TiGeSi in F222, +1% biaxial strain in the (001) plane
functional: GGA-PBE
density of states within about 0.2 eV of the Fermi energy: 0.354 states/eV per atom
total energy per atom referenced to zero strain: 2.182 meV/atom
average in-plane normal stress (+ tensile, − compressive): 2.440 GPa

GaInNAs in R3m, +3% uniaxial strain along [11-20], other dimensions held
functional: GGA-PBEsol
density of states within about 0.2 eV of the Fermi energy: 0.294 states/eV per atom
total energy per atom referenced to zero strain: 4.048 meV/atom
applied uniaxial stress (σ > 0 for tension): 2.253 GPa

fcc Ir in Fm-3m
functional: GGA-PBE
density of states within about 0.2 eV of the Fermi energy: 0.973 states/eV per atom
average Fermi velocity: 7.545 10⁵ m/s
G<sub>VRH</sub>: 222.2 GPa
E<sub>VRH</sub>: 549.4 GPa
c<sub>11</sub>: 584.9 GPa
c<sub>12</sub>: 228.6 GPa
experiment: shear modulus = 209 GPa (fcc), Young's modulus = 530 GPa (fcc, approximate), C11 = 599.47 GPa (single crystal, 298 K), C12 = 242 GPa (single crystal, 300 K)

SrNiPt intermetallic in Imma
functional: GGA-PBEsol
density of states within about 0.2 eV of the Fermi energy: 0.800 states/eV per atom

HfScTi<sub>2</sub>Si<sub>4</sub> (hafnium scandium titanium silicide) in Pm
functional: GGA-PBE
density of states within about 0.2 eV of the Fermi energy: 0.471 states/eV per atom

In3AlN3Sb in Pmm2, +1.2% shear strain between [100] and [001]
functional: GGA-PBE
density of states within about 0.2 eV of the Fermi energy: 0.155 states/eV per atom

Si3CGe2 in P3m1, +1.5% biaxial strain in the (0001) plane
functional: LDA
remark: doubtful
density of states within about 0.2 eV of the Fermi energy: 0.117 states/eV per atom

CuBiTe2 in R3m
functional: AM05
density of states within about 0.2 eV of the Fermi energy: 0.383 states/eV per atom
average Fermi velocity: 4.205 10⁵ m/s

TaMo in Cmmm
functional: GGA-PBEsol
density of states within about 0.2 eV of the Fermi energy: 0.676 states/eV per atom
average Fermi velocity: 6.903 10⁵ m/s

Ni3Pd in Cmmm, at 16 GPa
functional: GGA-PBE
remark: doubtful: the average over energy may be far from the value at the Fermi level itself, and can even change the other way
density of states within about 0.2 eV of the Fermi energy: 1.362 states/eV per atom

hcp Hf in P6<sub>3</sub>/mmc
functional: LDA+SOC
density of states within about 0.2 eV of the Fermi energy: 0.869 states/eV per atom

PbSiCSn in R3m
functional: LAK
density of states within about 0.2 eV of the Fermi energy: 0.291 states/eV per atom